Computed values

Calculations on CdSr4O5 in I4/mmm with r²SCAN+D4 (remark: without LO-TO splitting) yield an ω_max(Γ) of 528 cm-1.
With DFT (r2SCAN), we obtain for Al4PNSb2 in P-4m2 (remark: without LO-TO splitting) an ω_max(Γ) of 461 cm-1.
With DFT-PBEsol, we obtain for TlBiSTe in R3m (remark: without LO-TO splitting) an ω_max(Γ) of 172 cm-1.
With PET-OMat-S (machine-learned potential), we obtain for Al4Pd2Au in Cmmm (remark: without LO-TO splitting) an ω_max(Γ) of 319 cm-1.
With PET-MAD-S 1.6+D3(BJ) (machine-learned potential), we obtain for GaInSTe in P-3m1 ((0001)-plane biaxial strain: -1.5%) (remark: without LO-TO splitting) an ω_max(Γ) of 302 cm-1.
Calculations on NaHTe in P2_1/m with MACE-MPA-0 (machine-learned potential) (remark: doubtful: it relaxed to a cell whose proportions differ from the given one's by over 8%; without LO-TO splitting) yield an ω_max(Γ) of 2043 cm-1.
With GFN1-xTB (tight binding), we obtain for TiSe2 in P21/c (remark: without LO-TO splitting) an ω_max(Γ) of 243 cm-1.
With DFT-PBEsol, we obtain for Pt2Nb3V3 in Pmm2 (remark: without LO-TO splitting) an ω_max(Γ) of 308 cm-1.